DFT results

paraelectric SbSI [Pnma], Sn substituting for Sb, 1 in 8 | r²SCAN+D3(BJ) | total spin moment per cell 0.999 μB | maximum local spin moment 0.228 μB